According to PBEsol on r²SCAN+rVV10 geometries, a shorted GaN thin-film capacitor (wurtzite structure, (0001) orientation) with WN(0001) electrodes terminated by nitrogen (monodomain ferroelectric 8 cation layers thick, NiAs-type WN constrained to its in-plane lattice, abrupt interfaces) (remark: the same calculation in r2SCAN+rVV10 missed its lab check; an electrode reconstructed; includes any change in the interface's bonding) has a change in electron Schottky barrier height on polarization reversal (P away from minus toward the electrode) of -0.06 eV.

At the PBEsol on r²SCAN+rVV10 geometries level, a shorted metal-ferroelectric-metal structure of Pca2_1 Hf0.5Zr0.5O2(001) with Mo(110) as top and bottom electrodes (8 cation planes thick, ordered alloy, bcc Mo strained to fit the film, abrupt single-domain model, polarization counted from cubic fluorite, with 1 O removed for each outermost cation at its top interface, at the top electrode) (remark: the same calculation in r2SCAN+rVV10 missed its lab check; includes any change in the interface's bonding) shows a change in electron Schottky barrier height on polarization reversal (P away from minus toward the electrode) of 0.81 eV.

At the PBEsol with a finer k-mesh on r²SCAN+rVV10 geometries level, a zero-bias junction of FE HfO2(001) (Pca2_1) with O-terminated IrO2(100) on both sides (8 cation planes thick, rutile IrO2 strained to fit the film, abrupt single-domain model, polarization counted from cubic fluorite) (remark: the same calculation in r2SCAN+rVV10 missed its lab check; the electrode is strained by up to 5.1%; includes any change in the interface's bonding) shows a change in electron Schottky barrier height on polarization reversal (P away from minus toward the electrode) of 1.78 eV.

At the RPBE on r²SCAN+rVV10 geometries level, a shorted capacitor of polar (Pca21) Hf0.5Zr0.5O2 (001) between Ti-ended TiN(111) electrodes (8 cation planes thick, ordered alloy, rock-salt TiN strained to fit the film, abrupt single-domain model, polarization counted from cubic fluorite, with 1/6 O removed for each outermost cation at its top interface, at the bottom electrode) (remark: the same calculation in r2SCAN+rVV10 missed its lab check; a band edge is near the Fermi level in r2SCAN+rVV10, so carriers may spill into the film; includes any change in the interface's bonding) shows a change in electron Schottky barrier height on polarization reversal (P away from minus toward the electrode) of 0.29 eV.

According to TASK on r²SCAN+rVV10 geometries, t-BaTiO3(001) (space group P4mm) between TiN(001) electrodes in short circuit (16 cation planes thick, ending in TiO2 below and BaO above, rock-salt TiN strained to fit the film, abrupt single-domain model, at the top electrode) (remark: the same calculation in r2SCAN+rVV10 missed its lab check; the electrode is strained by up to 6.1%; carriers spilled into the film in r2SCAN+rVV10, so barriers and fields reflect a pinned band edge, not the interface; rough, as the potential in the film isn't linear; includes any change in the interface's bonding) has a change in electron Schottky barrier height on polarization reversal (P away from minus toward the electrode) of -0.28 eV.

At the r²SCAN+rVV10 level, a shorted capacitor of tetragonal (P4mm) PbTiO3 (001) between RuO2-ended SrRuO3(001) electrodes (17 cation planes thick, ending in PbO, at -3% biaxial strain, cubic perovskite SrRuO3 strained to fit the film, abrupt single-domain model) (remark: this method missed its lab check; sensitive to spin; carriers spilled into the film in r2SCAN+rVV10, so barriers and fields reflect a pinned band edge, not the interface; includes any change in the interface's bonding) shows a change in electron Schottky barrier height on polarization reversal (P away from minus toward the electrode) of 2.02 eV, a change in electron Schottky barrier height on polarization reversal, scaled to a thick film (P away from minus toward the electrode) of 2.32 eV and a λ_eff of the electrode/film interface of 0.087 Å.

According to PBEsol with a finer k-mesh on r²SCAN+rVV10 geometries, the Al(111)/w-AlN(0001)/Al(111) capacitor in short circuit (8-cation-layer film, fcc Al electrodes strained to the film's lattice, monodomain, sharp interfaces) (remark: the same calculation in r2SCAN+rVV10 missed its lab check; an electrode reconstructed; includes any change in the interface's bonding) has a change in electron Schottky barrier height on polarization reversal (P away from minus toward the electrode) of -0.09 eV.

At the r²SCAN+rVV10 level, a shorted GaN thin-film capacitor (wurtzite structure, (0001) orientation) with ZrB2(0001) electrodes terminated by zirconium (monodomain ferroelectric 8 cation layers thick, AlB2-type ZrB2 constrained to its in-plane lattice, abrupt interfaces) (remark: this method missed its lab check; carriers spilled into the film in r2SCAN+rVV10, so barriers and fields reflect a pinned band edge, not the interface; includes any change in the interface's bonding) shows a change in electron Schottky barrier height on polarization reversal (P away from minus toward the electrode) of -1.67 eV, a change in electron Schottky barrier height on polarization reversal, scaled to a thick film (P away from minus toward the electrode) of -1.57 eV and a λ_eff of the electrode/film interface of -0.052 Å.

According to RPBE on r²SCAN+rVV10 geometries, the Pt(111)/w-ZnO(0001)/Pt(111) capacitor in short circuit (8-cation-layer film, fcc Pt electrodes strained to the film's lattice, monodomain, sharp interfaces) (remark: the same calculation in r2SCAN+rVV10 missed its lab check; carriers spilled into the film in r2SCAN+rVV10, so barriers and fields reflect a pinned band edge, not the interface; includes any change in the interface's bonding) has a change in electron Schottky barrier height on polarization reversal (P away from minus toward the electrode) of -0.60 eV.

According to LDA on r²SCAN+rVV10 geometries, the short-circuited IrAl(001)/wz-Al0.67Sc0.33N(0001)/IrAl(001) heterostructure with each electrode terminated by its Al plane (t = 8 cation layers, ordered zigzag chains of minority cations, IrAl (CsCl type) strained to film, monodomain, abrupt interfaces) (remark: the same calculation in r2SCAN+rVV10 missed its lab check; the electrode is strained by up to 5.7%; a band edge may be pinned at the Fermi level; includes any change in the interface's bonding) has a change in electron Schottky barrier height on polarization reversal (P away from minus toward the electrode) of -1.10 eV.

At the TASK on r²SCAN+rVV10 geometries level, a shorted capacitor of polar (Pca21) Hf0.5Zr0.5O2 (001) between W(110) electrodes (8 cation planes thick, ordered alloy, bcc W strained to fit the film, abrupt single-domain model, polarization counted from cubic fluorite, with Ti in place of all the outermost cations at its top interface, at the bottom electrode) (remark: the same calculation in r2SCAN+rVV10 missed its lab check; includes any change in the interface's bonding) shows a change in electron Schottky barrier height on polarization reversal (P away from minus toward the electrode) of -0.31 eV.

According to LDA on r²SCAN+rVV10 geometries, a shorted metal-ferroelectric-metal structure of Pca2_1 Hf0.5Zr0.5O2(111) with Ru(0001) as top and bottom electrodes (ordered alloy, 10 cation layers thick, Ru (hcp) strained to the film's in-plane lattice, single-domain state, abrupt interfaces, polarization zero at cubic fluorite) (remark: the same calculation in r2SCAN+rVV10 missed its lab check; includes any change in the interface's bonding) has a change in electron Schottky barrier height on polarization reversal (P away from minus toward the electrode) of -0.21 eV.

According to LDA on r²SCAN+rVV10 geometries, a shorted metal-ferroelectric-metal structure of Pca2_1 ZrO2(001) with Al(111) as top and bottom electrodes (single-domain slab with 8 cation planes, fcc aluminum strained to fit it, atomically abrupt interfaces, polarization measured from the cubic fluorite structure) (remark: the same calculation in r2SCAN+rVV10 missed its lab check; the electrode is strained by up to 6.5%; includes any change in the interface's bonding) has a change in electron Schottky barrier height on polarization reversal (P away from minus toward the electrode) of -0.09 eV.

At the r²SCAN+rVV10 level, a shorted capacitor of polar (Pca21) Hf0.5Zr0.5O2 (001) between Al(111) electrodes (8 cation planes thick, ordered alloy, fcc Al strained to fit the film, abrupt single-domain model, polarization counted from cubic fluorite) (remark: this method missed its lab check; the electrode is strained by up to 6.9%; includes any change in the interface's bonding) shows a change in electron Schottky barrier height on polarization reversal (P away from minus toward the electrode) of -0.02 eV, a change in electron Schottky barrier height on polarization reversal, scaled to a thick film (P away from minus toward the electrode) of -0.02 eV and a λ_eff of the electrode/film interface of -0.002 Å.

According to LDA on r²SCAN+rVV10 geometries, a shorted capacitor of wurtzite Al0.67Sc0.33N (0001) on Ti-ended TiN(111) and under Al(111) (8 cation planes thick, ordered alloy with zigzag chains of the rarer cation, rock-salt TiN and fcc Al strained to fit the film, abrupt single-domain model, at the bottom electrode) (remark: the same calculation in r2SCAN+rVV10 missed its lab check; the bottom electrode is strained by up to 5.6%; an electrode reconstructed; includes any change in the interface's bonding) has a change in electron Schottky barrier height on polarization reversal (P away from minus toward the electrode) of -1.04 eV.

At the LDA on r²SCAN+rVV10 geometries level, a shorted capacitor of wurtzite Al0.67Sc0.33N (0001) between B-ended TiB2(0001) electrodes (8 cation planes thick, ordered alloy with zigzag chains of the rarer cation, AlB2-type TiB2 strained to fit the film, abrupt single-domain model) (remark: the same calculation in r2SCAN+rVV10 missed its lab check; the electrode is strained by up to 6.8%; an electrode reconstructed; includes any change in the interface's bonding) shows a change in electron Schottky barrier height on polarization reversal (P away from minus toward the electrode) of -1.28 eV.

According to r²SCAN+rVV10, the short-circuited NiSi2(111)/wz-Al0.75Y0.25N(0001)/NiSi2(111) heterostructure with each electrode terminated by its Si plane (8 cation planes thick, ordered alloy with zigzag chains of the rarer cation, fluorite-type NiSi2 strained to fit the film, abrupt single-domain model) (remark: this method missed its lab check; includes any change in the interface's bonding) has a change in electron Schottky barrier height on polarization reversal (P away from minus toward the electrode) of 0.36 eV, a change in electron Schottky barrier height on polarization reversal, scaled to a thick film (P away from minus toward the electrode) of 0.37 eV and a λ_eff of the electrode/film interface of 0.014 Å.

According to RPBE on r²SCAN+rVV10 geometries, the Pt(111)/w-Al0.67Sc0.33N(0001)/Pt(111) capacitor in short circuit (8 cation planes thick, ordered alloy with zigzag chains of the rarer cation, fcc Pt strained to fit the film, abrupt single-domain model, with Al in place of all the outermost cations at its top interface, at the top electrode) (remark: the same calculation in r2SCAN+rVV10 missed its lab check; includes any change in the interface's bonding) has a change in electron Schottky barrier height on polarization reversal (P away from minus toward the electrode) of 0.04 eV.

At the r²SCAN+rVV10 level, a zero-bias junction of FE HfO2(001) (Pca2_1) with Nb-terminated NbN(111) on both sides (8 cation layers, rock-salt NbN strained to match the film, abrupt interfaces, single domain, polarization referenced to cubic fluorite) (remark: this method missed its lab check; includes any change in the interface's bonding) shows a change in electron Schottky barrier height on polarization reversal (P away from minus toward the electrode) of -0.64 eV, a change in electron Schottky barrier height on polarization reversal, scaled to a thick film (P away from minus toward the electrode) of -0.56 eV and a λ_eff of the electrode/film interface of -0.045 Å.

According to r²SCAN+rVV10, a shorted capacitor of wurtzite GaN (0001) between Co(0001) electrodes (8 cation planes thick, hcp Co strained to fit the film, abrupt single-domain model) (remark: this method missed its lab check; an electrode reconstructed; includes any change in the interface's bonding) has a change in electron Schottky barrier height on polarization reversal (P away from minus toward the electrode) of -0.57 eV, a change in electron Schottky barrier height on polarization reversal, scaled to a thick film (P away from minus toward the electrode) of -0.56 eV and a λ_eff of the electrode/film interface of -0.019 Å.

At the PBEsol with a finer k-mesh on r²SCAN+rVV10 geometries level, a shorted ferroelectric capacitor with P4mm PbTiO3(001) meeting the terminal Rh plane of RhAl(001) at both interfaces (16 cation planes thick, ending in TiO2 below and PbO above, CsCl-type RhAl strained to fit the film, abrupt single-domain model, at the bottom electrode) (remark: the same calculation in r2SCAN+rVV10 missed its lab check; the electrode is strained by up to 7.8%; carriers spilled into the film in r2SCAN+rVV10, so barriers and fields reflect a pinned band edge, not the interface; includes any change in the interface's bonding) shows a change in electron Schottky barrier height on polarization reversal (P away from minus toward the electrode) of 1.10 eV.

At the RPBE on r²SCAN+rVV10 geometries level, the Mo(110)/w-AlN(0001)/Mo(110) capacitor in short circuit (8 cation layers thick, bcc Mo strained to match the film, abrupt interfaces, single domain) (remark: the same calculation in r2SCAN+rVV10 missed its lab check; includes any change in the interface's bonding) shows a change in electron Schottky barrier height on polarization reversal (P away from minus toward the electrode) of -0.61 eV.

At the r²SCAN+rVV10 level, a shorted metal-ferroelectric-metal structure of Pca2_1 HfO2(001) with Pd(111) as top and bottom electrodes (single-domain slab with 8 cation planes, fcc palladium strained to fit it, atomically abrupt interfaces, polarization measured from the cubic fluorite structure) (remark: this method missed its lab check; the electrode is strained by up to 5.3%; an electrode reconstructed; includes any change in the interface's bonding) shows a change in electron Schottky barrier height on polarization reversal (P away from minus toward the electrode) of -0.42 eV, a change in electron Schottky barrier height on polarization reversal, scaled to a thick film (P away from minus toward the electrode) of -0.37 eV and a λ_eff of the electrode/film interface of -0.030 Å.

At the r²SCAN+rVV10 level, a shorted capacitor of tetragonal (P4mm) BaTiO3 (001) between Pt(001) electrodes (17 cation planes thick, ending in BaO, at -1% biaxial strain, fcc Pt strained to fit the film, abrupt single-domain model) (remark: this method missed its lab check; includes any change in the interface's bonding) shows a change in electron Schottky barrier height on polarization reversal (P away from minus toward the electrode) of -0.46 eV, a change in electron Schottky barrier height on polarization reversal, scaled to a thick film (P away from minus toward the electrode) of -0.42 eV and a λ_eff of the electrode/film interface of -0.047 Å.